Calculated properties

Within r2SCAN, Y3Sn2Ge2 in Cmcm, orthorhombic is found to have a theoretical density of 6.260 g/cc, a mean nearest-neighbour distance of 2.906 angstrom, a unit-cell edge length a of 4.208 angstrom, a unit-cell parameter b of 11.04 angstrom, a lattice parameter c of 14.84 angstrom and a Ge–neighbour distance averaged over the 8 closest atoms of 3.006 angstrom.